Simulation summary

ordered Hf0.5Zr0.5O2 in Cmmm, no. 65, interstitial F by HSE06 hybrid DFT → distance from the F atom to its nearest neighbour, Hf (charge -1) 2.17 Å
HfO2 in P42/nmc, interstitial F by r2SCAN meta-GGA → distance from the F atom to its nearest neighbour, Hf (charge +3) 2.01 Å